r2SCAN+rVV10 with HSE06 band edges predicts that Sr₂NBr(101̄4)/Sr₂NI(101̄4) has a valence offset (film less substrate) of -0.145 eV and a conduction offset (film less substrate) of -0.0657 eV. r2SCAN+rVV10 with HSE06 band edges gives P43212 SiO2(100) on F-43m InP(111)A, fit 2 a valence offset (film less substrate) of -3.10 eV and a conduction offset (film less substrate) of 3.11 eV. r2SCAN+rVV10 with HSE06 band edges gives LiCoO₂(101̄4)/Si(111), lattice match 4 a valence offset (film less substrate) of -2.05 eV and a conduction offset (film less substrate) of 1.09 eV. r2SCAN+rVV10 with HSE06 band edges predicts that hexagonal BN(0001)/CaCd₂Sb₂(0001) has a valence offset (film less substrate) of -3.66 eV and a conduction offset (film less substrate) of 1.27 eV. r2SCAN+rVV10 with HSE06 band edges predicts that LiAlGe(100)/monoclinic Ga₂O₃(100), lattice match 2 has a valence offset (film less substrate) of 4.13 eV and a conduction offset (film less substrate) of 0.289 eV. r2SCAN+rVV10 with HSE06 band edges gives ZnSb(100)/Cu₃NbS₄(100) a valence offset (film less substrate) of 0.944 eV. r2SCAN+rVV10 with HSE06 band edges gives Mg₂Si(111)/WSe₂(0001) a valence offset (film less substrate) of 1.04 eV and a conduction offset (film less substrate) of 0.166 eV. r2SCAN+rVV10 with HSE06 band edges predicts that TiPtGe(100)/Nb₂Se₉(001) has a valence offset (film less substrate) of 0.323 eV and a conduction offset (film less substrate) of 0.340 eV. r2SCAN+rVV10 with HSE06 band edges gives Al₂Ge₂O₇(111̄)/SrP(101̄0) a valence offset (film less substrate) of -4.47 eV and a conduction offset (film less substrate) of 0.0487 eV. r2SCAN+rVV10 with HSE06 band edges predicts that SrO(100)/TbN(100), lattice match 2 (remark: 4f levels left out) has a valence offset (film less substrate) of -1.68 eV and a conduction offset (film less substrate) of 2.36 eV. r2SCAN+rVV10 with HSE06 band edges gives Mg₃NF₃(100)/InAs(110) a valence offset (film less substrate) of -2.34 eV and a conduction offset (film less substrate) of 2.86 eV. r2SCAN+rVV10 with HSE06 band edges gives SnO₂(101)/MoSe₂(0001) a valence offset (film less substrate) of -2.42 eV and a conduction offset (film less substrate) of -0.969 eV. r2SCAN+rVV10 with HSE06 band edges predicts that CuRhO₂(101̄4)/In₅Cl₉(101̄1) has a valence offset (film less substrate) of 1.65 eV and a conduction offset (film less substrate) of 0.260 eV. r2SCAN+rVV10 with HSE06 band edges gives Na₃OCl(100)/CaMg₂N₂(0001) a valence offset (film less substrate) of -2.15 eV and a conduction offset (film less substrate) of -1.80 eV. r2SCAN+rVV10 with HSE06 band edges predicts that GaGeTe(0001)/GaAs(111)A, lattice match 2 has a valence offset (film less substrate) of -0.516 eV and a conduction offset (film less substrate) of -1.02 eV. r2SCAN+rVV10 with HSE06 band edges predicts that GaP(111)B/Bi₂Te₂Se(0001), lattice match 2 has a valence offset (film less substrate) of 0.821 eV and a conduction offset (film less substrate) of 2.74 eV. r2SCAN+rVV10 with HSE06 band edges predicts that Cmc21 Si2N2O(110) on R-3c IrF3(01-12) has a valence offset (film less substrate) of -0.837 eV and a conduction offset (film less substrate) of 2.58 eV. r2SCAN+rVV10 with HSE06 band edges predicts that Pnnm FeAs2(010) on Pnma GeS(100) has a valence offset (film less substrate) of -0.380 eV and a conduction offset (film less substrate) of -0.745 eV. r2SCAN+rVV10 with HSE06 band edges gives Fd-3m Ge(111) on P21/c GeS2(001) a valence offset (film less substrate) of 2.34 eV and a conduction offset (film less substrate) of -0.447 eV. r2SCAN+rVV10 with HSE06 band edges predicts that CsH(100)/Ge(100) has a valence offset (film less substrate) of -0.793 eV and a conduction offset (film less substrate) of 1.76 eV. r2SCAN+rVV10 with HSE06 band edges gives MgI₂(0001)/tetragonal GeO₂(100) a valence offset (film less substrate) of 2.85 eV and a conduction offset (film less substrate) of 3.24 eV. r2SCAN+rVV10 with HSE06 band edges gives AlAs(100)/SrS₂(112) a valence offset (film less substrate) of 0.376 eV and a conduction offset (film less substrate) of -0.0198 eV. r2SCAN+rVV10 with HSE06 band edges predicts that CaCl₂(110)/BaSnO₃(110), lattice match 3 has a valence offset (film less substrate) of -0.0497 eV and a conduction offset (film less substrate) of 4.41 eV. r2SCAN+rVV10 with HSE06 band edges gives Li₂O(111)/LiNbO₂(0001) a valence offset (film less substrate) of -2.50 eV and a conduction offset (film less substrate) of 1.80 eV.